PET-OMAD-S (machine-learned potential) gives carbon-site chlorine in CMgSbSc2 (P2/m) (1 out of 6) a ΔE_sub of 0.6 eV.